Simulation summary

compound  space group  method  volume [Å³/atom]
tetragonal As1 Br1 Ca1 Mg1  P4/nmm  optB88-vdW  25